B20 CrGe (P2₁3, cubic) (under uniaxial strain of +1.5% in the [111] direction, other dimensions fixed) was studied in LDA, where its net spin moment equals 0.43 μ_B/atom.
Within MS-B86bl, ZrSiS₄ (I4₁/amd, tetragonal) (at 4 GPa) is found to have a cell volume per atom of 20.6 Å³/atom.
Within PET-OMat-S (machine-learned potential), SrAu₂Ga₂ (P4/nmm, tetragonal) (at 2 GPa) is found to have a cell volume per atom of 21.5 Å³/atom.
Within HSE06, α-NbO2 (I41/a) (+1.2% shear strain between [001] and [110]) is found to have a mean nearest-neighbor separation of 1.947 Å, a shortest bond length from Nb to its first coordination sphere of 1.912 Å and a largest Nb–ligand distance in the first coordination shell of 2.173 Å.
Lu₅Ru₄In (P4/mmm, tetragonal) was studied in HSE06 (remark: without LO-TO splitting), where its highest phonon wavenumber at q = 0 (without LO–TO splitting) equals 171 cm-1.
Cd₂As₂O₇ (P1̄, triclinic) (cell parameters taken from Mg₂As₂O₇) was studied in HSE06, where its calculated band-gap energy equals 3.70 eV.
CeIrAl4Ga2 (P4/mmm) (at 6 GPa) was studied in PET-OMat-S (machine-learned potential), where its cell volume per atom equals 17.7 Å³/atom.
Within PBEsol, BeZn₃TeS₃ (R3m, rhombohedral) (Cm-ordered, unlike-pair fraction 50%) is found to have a photon energy at which the absorption coefficient reaches 10 μm⁻¹ of 3.191 eV, a R(589 nm) of 23.30 %, a refractive index at a wavelength of 589 nm of 2.864, a k at 589 nm of 0.074, a refractive index at a wavelength of 193 nm of 2.081 and a k at 193 nm of 2.515.
Within vdW-DF3-opt1, ZrS (P4/nmm, tetragonal) (uniaxial [100] strain of -2%) is found to have a DOS near EF (about ±0.2 eV) of 0.670 states/eV per atom, a mean carrier speed at the Fermi energy of 4.783 10⁵ m/s, an E_strain of 1.948 meV per atom and a stress along the uniaxial loading direction (positive for tension) of -1.727 GPa.
InB₆Sb₇ (R3, rhombohedral) was studied in revTPSS, where its hole effective mass (harmonic mean over directions) equals 0.190 m₀.
Within r²SCAN, InAl2B2Sb4P (Imm2) is found to have a theoretical density of 4.945 g/cm3, a mean nearest-neighbor separation of 2.340 Å, a cell length a of 4.037 Å, a lattice parameter b of 20.53 Å, a c of 5.741 Å and a mean distance d_avg of the 4 nearest atoms from the P site of 2.444 Å.
BaLa₂MgS₅ (I4/mcm, tetragonal) was studied in HSE06, where its calculated band-gap energy equals 2.31 eV.